DFT results

Within r²SCAN, Ra3ZnNb2O9 in P-3m1, no. 164 is found to have a computed minimum direct band gap of 3.55 eV and a bandgap calculated with spin–orbit coupling (SOC) of 3.30 eV.

Within HSE06, CaAl4Si2O11 in Cc, no. 9 is found to have a computed minimum direct band gap of 7.49 eV and a bandgap calculated with spin–orbit coupling (SOC) of 7.36 eV.